Co2F7 in P1, No. 1; r2SCANh; calculated minimum vertical gap between the valence and conduction bands 2.40 eV; mass density 3.72 g/cc